Simulation summary

## AgBiO$_2$ [P6$_3$/mmc, hexagonal]
HSE06 results
theoretical direct gap E$_g$^dir: 2.69 eV
theoretical band gap with SOC: 1.26 eV
theoretical direct gap E$_g$,dir with spin-orbit coupling included: 2.47 eV

## BaY$_2$MgO$_5$ [Immm, orthorhombic]
HSE06 results
theoretical direct gap E$_g$^dir: 4.48 eV
theoretical band gap with SOC: 4.48 eV

## Rb2Ge2O3 [I213]
HSE06 results
theoretical direct gap E$_g$^dir: 2.57 eV
theoretical band gap with SOC: 2.52 eV

## TlCuHgS$_2$ [P2/c, monoclinic]
HSE06 results
theoretical direct gap E$_g$^dir: 1.64 eV
theoretical band gap with SOC: 0.86 eV
theoretical direct gap E$_g$,dir with spin-orbit coupling included: 1.57 eV

## (N$_2$H$_5$)$_2$(C$_2$N$_8$) [P$\bar{1}$, triclinic]
HSE06 results
theoretical direct gap E$_g$^dir: 5.50 eV
theoretical band gap with SOC: 5.49 eV

## BaSnS3 [C2/c]
HSE06 results
theoretical direct gap E$_g$^dir: 2.04 eV
theoretical band gap with SOC: 1.72 eV
theoretical direct gap E$_g$,dir with spin-orbit coupling included: 2.05 eV

## BaSr2V2O8 [R-3m]
HSE06 results
theoretical direct gap E$_g$^dir: 5.47 eV
theoretical band gap with SOC: 5.31 eV

## C$_{34}$H$_{30}$O$_8$ [P$\bar{1}$, triclinic]
HSE06 results
theoretical direct gap E$_g$^dir: 2.90 eV
theoretical band gap with SOC: 2.90 eV

## CsErMnBr$_6$ [P312, trigonal]
HSE06 results
remark: 4f levels left out
theoretical direct gap E$_g$^dir: 4.93 eV

## K2UI2Cl4 [C2/m]
HSE06 results
theoretical direct gap E$_g$^dir: 2.89 eV

## Cs$_2$RbAg$_3$P$_2$ [R$\bar{3}$m, rhombohedral]
HSE06 results
theoretical direct gap E$_g$^dir: 2.22 eV
theoretical band gap with SOC: 2.09 eV

## Li$_2$EuSiO$_4$ [P3$_1$21, trigonal]
HSE06 results
theoretical direct gap E$_g$^dir: 2.40 eV

## Li$_4$IrO$_5$ [P$\bar{1}$, triclinic]
HSE06 results
theoretical direct gap E$_g$^dir: 2.18 eV

## BaNpS$_3$ [Pnma, orthorhombic]
HSE06 results
theoretical direct gap E$_g$^dir: 2.11 eV

## ZnIn$_2$CrO$_6$ [P1, triclinic]
HSE06 results
theoretical direct gap E$_g$^dir: 2.50 eV

## NaLiTcBr6 [P-31c]
r2SCAN+rVV10 results
theoretical direct gap E$_g$^dir: 1.79 eV

## Ba2CaSb2 [P21/c]
HSE06 results
theoretical direct gap E$_g$^dir: 1.93 eV
theoretical band gap with SOC: 1.83 eV
theoretical direct gap E$_g$,dir with spin-orbit coupling included: 1.87 eV

## Sc$_2$Ti$_2$O$_7$ [C2/m, monoclinic]
HSE06 results
theoretical direct gap E$_g$^dir: 5.57 eV
theoretical band gap with SOC: 5.44 eV

## HfSnO4 [I-4m2]
HSE06 results
theoretical direct gap E$_g$^dir: 5.22 eV
theoretical band gap with SOC: 4.88 eV
theoretical direct gap E$_g$,dir with spin-orbit coupling included: 5.22 eV

## Ag$_2$MnF$_6$ [P4$_2$/mnm, tetragonal]
HSE06 results
theoretical direct gap E$_g$^dir: 2.55 eV

## NaCoHfS3 [P21/m]
HSE06 results
theoretical direct gap E$_g$^dir: 1.13 eV
theoretical band gap with SOC: 1.01 eV

## C$_{16}$H$_{24}$Cl$_4$CuN$_2$ [C2, monoclinic]
r2SCAN+rVV10 results
theoretical direct gap E$_g$^dir: 1.76 eV

## K$_2$ZnSiTe$_4$ [I$\bar{4}$2m, tetragonal]
HSE06 results
theoretical direct gap E$_g$^dir: 1.77 eV
theoretical band gap with SOC: 1.43 eV
theoretical direct gap E$_g$,dir with spin-orbit coupling included: 1.75 eV

## CdSnGeO$_5$ [C2/c, monoclinic]
HSE06 results
theoretical direct gap E$_g$^dir: 3.50 eV
theoretical band gap with SOC: 3.48 eV
theoretical direct gap E$_g$,dir with spin-orbit coupling included: 3.50 eV